{"formula": "Zn5Rh2Ba", "sg": "Immm", "xc": "r²SCAN", "formation energy [eV atom⁻¹]": -0.3}
{"formula": "HfZrTa2Si2", "sg": "I4mm", "xc": "r²SCAN", "N_5d(EF) of Hf in states/(eV·Hf atom)": 0.45, "N_4d(EF) of Zr in states/(eV·Zr atom)": 0.50, "N_5d(EF) of Ta in states/(eV·Ta atom)": 0.53, "N_3p(EF) of Si in states/(eV·Si atom)": 0.12}
{"formula": "C8H14O10", "sg": "P21/c", "xc": "HSE06", "calculated bandgap [eV]": 6.7}
{"formula": "C14H26CoO6", "sg": "P-1", "xc": "r2SCAN+rVV10", "depth of the other spin channel's band edge below the valence band maximum [eV]": 0.37, "energy of the other spin channel's band edge above the conduction band minimum [eV]": 0.35}
{"formula": "ZnCuIr2Ba4", "sg": "P-6m2", "xc": "r2SCAN+rVV10", "electric field gradient Vzz at Cu [×10²¹ V/m²]": 5.56, "electric field gradient asymmetry η at the copper nucleus": 0.00, "Cu quadrupolar coupling constant CQ (absolute value) [MHz]": 29.6, "position of the highest-frequency peak in the copper NQR spectrum [MHz]": 14.8, "electric field gradient Vzz at Zn [×10²¹ V/m²]": 9.84, "electric field gradient asymmetry η at the zinc nucleus": 0.00}
{"formula": "Rh3Al", "sg": "I4/mmm", "xc": "r²SCAN", "B0 [GPa]": 241}
{"formula": "PdV2Ti", "sg": "P42/mmc", "xc": "r²SCAN", "dNN(V–V) [Å]": 2.43, "dNN(Ti–Ti) [Å]": 2.46, "minimum V–Pd interatomic distance [Å]": 2.72}
{"formula": "NiMg6", "sg": "P-1", "xc": "r²SCAN", "plasma frequency ωp [eV]": 5.04, "rms electron group velocity at EF [×10⁵ m/s]": 7.98, "ρ0 × λ [×10⁻¹⁶ Ω m²]": 16.3, "minimum plasma frequency [eV]": 4.53, "largest intraband plasma frequency [eV]": 5.49, "electrical resistivity times electron mean free path (ρ·λ) for transport along the best axis [×10⁻¹⁶ Ω m²]": 14.4}